1. Si(100) 2×1 with both atoms of every dimer bearing one H, etch step (*Si)2SiI2 + I(g) → (*Si)SiI3 + *Si• (I• breaking the Si-Si back bond; once the site has reacted with 1 HI), surface area of 1.18 nm² per cell: r2SCAN+rVV10 (remark: its electronic state is in doubt) bond length of the newly formed Si–I bond in the product state 2.47 Å